Calculated properties

Crystal; System; Functional; Remark; Transition level above valence band of amorphous InGaZnO4 (+2/+1) [eV]; Transition level above valence band of amorphous InGaZnO4 (+1/0) [eV]
N on O's site near the interface of amorphous SiO2 on amorphous InGaZnO4; 6.5 Å into the amorphous InGaZnO4 from interface 1, at a site bonded to 1 Ga + 1 In + 1 Zn; r2SCAN; "one site in one model; a metastable level in HSE06; the glass itself may hold the carrier; includes a wider rearrangement of the stack; its depth differs with its charge; the same calculation in HSE06 missed its lab check"; 1.47; 1.03